Al2PSb in Pmm2
functional: PET-OMat-S (machine-learned potential)
ΘD (elastic): 361.0 K